Within r²SCAN, ordered Ge0.25Si0.75O2 [Fmm2, #42] (under 3 GPa) is found to have a first-shell Si bond distance (max.) of 1.605 Å and a volumetric change of -2.276 %. Within PBE, ScVSi2 [Pmn21, #31] ((001) biaxial strain, ε = -2%) is found to have a first-shell Si bond distance (max.) of 2.956 Å and a strain along the (001) plane normal of 1.258 %. IrCoSi2 [P21] (+1.2% uniaxial strain along [001]) was studied in PBE, where its first-shell Si bond distance (max.) equals 2.977 Å and its mean lateral strain ε_lat equals -0.441 %. Within PBE, PtPd5Ge2Si [Pm, #6] (+2% uniaxial deformation along [100]) is found to have a first-shell Si bond distance (max.) of 2.596 Å and a mean lateral strain ε_lat of -0.922 %. Within PBEsol, ordered Hf0.5Ti0.5IrSi2 [Pm, #6] ((001) biaxial strain, ε = +1%) is found to have a first-shell Si bond distance (max.) of 2.792 Å and a strain along the (001) plane normal of -1.175 %. GeSi2 [C2/c] (-1.2% biaxial strain in the (001) plane) was studied in PBE, where its first-shell Si bond distance (max.) equals 2.433 Å and its strain along the (001) plane normal equals 0.381 %. Pt3NiSi4 [Pm, #6] ((001) biaxial strain, ε = +1%) was studied in PBE, where its first-shell Si bond distance (max.) equals 2.778 Å and its strain along the (001) plane normal equals -0.953 %. C54 TiSi2 was studied in PBEsol, where its first-shell Si bond distance (max.) equals 2.766 Å. Within rVV10, ZnSiSe3 [Cm, #8] (under 1 GPa) is found to have a first-shell Si bond distance (max.) of 2.531 Å and a volumetric change of -3.749 %. Si2GeO6 [C222, #21] ((010) biaxial strain, ε = +2%) was studied in r²SCAN, where its first-shell Si bond distance (max.) equals 1.619 Å and its strain along the (010) plane normal equals -2.475 %. PtNiGeSi [Pmn21] (+1.5% uniaxial strain along [010]) was studied in LDA, where its first-shell Si bond distance (max.) equals 2.470 Å and its mean lateral strain ε_lat equals -0.581 %. Within PBE, orthorhombic tridymite (SiO2) [C2221, #20] (+1% uniaxial deformation along [100]) is found to have a first-shell Si bond distance (max.) of 1.627 Å. WMo2Si6 [C222] (-0.8% uniaxial strain along [001]) was studied in r²SCAN, where its first-shell Si bond distance (max.) equals 2.685 Å and its mean lateral strain ε_lat equals 0.213 %. Within PBEsol, ZrTiSi2 [P21/m] (-4.5% biaxial strain in the (100) plane) is found to have a first-shell Si bond distance (max.) of 2.915 Å and a strain along the (100) plane normal of 2.618 %. W3Ge2Si4 [Fmm2] (-0.8% biaxial strain in the (010) plane) was studied in r²SCAN, where its first-shell Si bond distance (max.) equals 2.689 Å and its strain along the (010) plane normal equals 0.275 %. Within PBE, ordered Ge0.4Si0.6 [Cm, #8] (under 3 GPa) is found to have a first-shell Si bond distance (max.) of 2.411 Å and a volumetric change of -3.504 %.